Calculated properties

r2SCAN meta-GGA run on CsCl-type cesium iodide, (1 1 0) slab, thickness t = 13.2 Å finished: ionization energy = 5.20 eV; vs measured: CsI (Pm-3m): ionisation energy = 6.45 eV (photoelectric threshold)
r²SCAN+D4 run on InGaAsBi [R3m], (11-20) slab, thickness t = 11.0 Å finished: ionization energy = 4.58 eV
revPBE run on Mg6SeTe5 [P-3m1], (10-10) slab, thickness t = 7.1 Å finished: ionization energy = 3.90 eV
GGA-PBE run on Ge4Te3Se, two-dimensional structure finished: ionization energy = 4.32 eV
DFT-LDA run on Sn2S3Se [Cm], two-dimensional structure, 1 layer thick (remark: doubtful) finished: ionization energy = 6.34 eV
GGA-PBE run on SnGeO4 [P-42_1m], (0 0 1) slab, thickness t = 18.3 Å finished: ionization energy = 5.80 eV
GGA-PBE run on GeSi3 [Fmm2], (100) surface, 5.8 Å film, hydrogen-capped finished: ionization energy = 5.10 eV
DFT-LDA run on A-lanthanum oxide, (0001) slab, thickness t = 18.1 Å finished: ionization energy = 5.77 eV
HSE06@PBE run on NaLiAl2O4 [C2/m], (010) surface, 7.1 Å film finished: ionization energy = 6.60 eV
HSE06 hybrid DFT run on YAl2N3 [Cmc2_1], (1 1 0) slab, thickness t = 15.0 Å finished: ionization energy = 4.46 eV
HSE06 hybrid DFT run on CuIn2PS2 [I-4m2], (1 0 0) slab, thickness t = 8.0 Å finished: ionization energy = 5.18 eV
HSE06@PBE run on GeSiO4 [P-42_1m], (0 0 1) slab, thickness t = 5.6 Å finished: ionization energy = 9.42 eV
PBE0@PBE run on aluminum chloride [C2/m], two-dimensional structure, 3 layers thick finished: ionization energy = 9.18 eV
GGA-PBEsol run on monoclinic LiYO2 [P21/c], (010) surface, 9.1 Å film finished: ionization energy = 4.60 eV
GGA-PBE run on Sb2O3 [Pccn], (001) surface, 8.1 Å film finished: ionization energy = 5.38 eV
GGA-PBEsol run on thorite (thorium silicate), (1 1 0) slab, thickness t = 5.0 Å finished: ionization energy = 6.87 eV